First-principles data

Formula & Symmetry & System & measured & Method & Remark & Result \\
\hline
NbWSe4 & C2/m & sheet, 2 layers & - & LDA & - & work function 5.72 eV \\
Sc3InAlN5 & I4mm & - & - & PBEsol & without LO-TO splitting & highest optical phonon frequency at Γ 764 cm⁻¹ \\
ZrSnS$_2$Se$_2$ & P2/m, #10 & - & - & PET-OMat-S (machine-learned potential) & doubtful: it includes the strain energy of another functional's geometry & E$_{form}$ -0.85 eV per atom \\
HfPt$_3$S$_3$Se$_5$ & Pm, #6 & isolated sheet, thickness 1 layer & - & PBE+D3(BJ) & doubtful & ionization potential 5.25 eV \\
BiSbTe3 & R3m & sheet, 1 layer & - & PBE+D3(BJ) & - & cleavage energy 0.47 J m-2 \\
CuInSe$_2$(100) surface & Pmn2$_1$, #31 & 4.1 Å thick film & bulk CuInSe2 (chalcopyrite, I-42d): band gap = 1.04 eV & PBE+D3 & - & theoretical minimum direct energy gap 0.567 eV \\
InGa$_2$AlP$_4$ & C2, #5 & - & - & HSEsol & - & theoretical energy gap 1.80 eV \\
YInN$_2$(110) surface & P4/mmm, #123 & 4.8 Å thick film & - & PBEsol & - & average distance from each atom to its closest neighbor 2.270 angstrom; slab thickness between the outermost nuclei 2.444 angstrom; minimum interatomic distance 2.253 angstrom \\
MgZnSe$_2$ & P3m1, #156 & point defect Se$_{Zn}^{0}$, in-plane strain: -0.8% biaxial, plane: (0001), cell size: 36 atoms, μ$_i$ = μ$_i$(pure element) & - & PET-OMat-S (machine-learned potential) & - & ΔE$_f$ 2.91 eV \\
In$_2$AlGaO$_6$ & P$\bar{6}$m2, #187 & point defect V$_{In}^{0}$, 30-atom host supercell & - & PBEsol & - & average outward displacement of the defect's nearest neighbors 0.245 angstrom; largest host-atom relaxation distance 0.265 angstrom \\
YThN$_2$ & P4/mmm, #123 & - & - & HSE06 & - & theoretical energy gap 0.00 eV \\
zhangpeishanite (BaFCl) & - & (100)-oriented surface, 6.6 Å thick film & - & HSE06@PBE & - & ionization potential 7.00 eV \\
MnFeSSe & Pmm2 & sheet, 2 layers & - & rVV10 & doubtful: the run may have ended in a false, metastable or unconverged electronic or spin state & work function 4.60 eV \\
GeBiSbTe4 & R3m & P substituting for Te (next to 3 Bi), 1 in 16 & undoped GeBiSbTe4 (trigonal, R-3m): band gap = 0.2 eV & rev-vdW-DF2 & - & theoretical largest energy gap near the Fermi level 0.416 eV; theoretical energy of the lowest unoccupied state relative to the highest occupied state 0.000 eV \\
WTeSe & Pm, #6 & - & - & SevenNet-0 (machine-learned potential) & doubtful: it includes the strain energy of another functional's geometry & E$_{form}$ -0.35 eV per atom \\
Y$_2$ScInN$_4$ & P4mm, #99 & point defect S$_{N}$ (next to 4 In, 1 Sc and 1 Y), on 1 of 16 sublattice sites & - & PBEsol & - & lattice constant a 3.383 angstrom; c lattice constant 9.473 angstrom; mean dopant–neighbour distance over the 6 closest atoms 2.533 angstrom; volume change per atom 2.763 % \\
Lu$_2$Pd$_2$In(100) surface & P4/mbm, #127 & 11.4 Å thick film & - & optB88-vdW & - & DOS within ~0.2 eV of E$_F$ 0.568 states/eV per atom \\
2H-AlP(11$\bar{2}$0) surface & - & 3.9 Å thick film & - & WC & - & electron affinity χ 3.90 eV \\
In$_4$AsN$_3$ & P$\bar{4}$3m, #215 & - & - & PBE & - & E$_{form}$ 0.19 eV per atom \\
(11-20)-oriented potassium lutetium tetrafluoride surface & R-3m & 5.8 Å thick & - & PBEsol & - & surface energy 0.34 J m-2 \\
Si$_4$C$_3$Ge(010) surface & Cm, #8 & 8.1 Å thick film & - & r2SCAN & doubtful: it includes the strain energy of another functional's geometry & surface energy 1.07 J m-2 \\
BiTeI & P3m1, #156 & isolated sheet, thickness 1 layer & - & r2SCAN+rVV10 & doubtful & ionization potential 5.83 eV \\
HfZrSe$_4$ & R$\bar{3}$m, #166 & point defect V$_{Se}^{0}$ (next to 1 Hf, 3 Se and 3 Zr), 24-atom supercell, elemental reference states & - & PBEsol & - & ΔE$_f$ 0.64 eV \\
WGeSi(001) surface & Cmcm, #63 & 11.5 Å thick film & - & PBEsol+SOC & - & theoretical energy gap 0.00 eV \\